Simulation summary

## monoclinic CdGe$_{2}$ZnO$_{4}$ (No. 6)
DSH results
calculated energy gap: 3.0 eV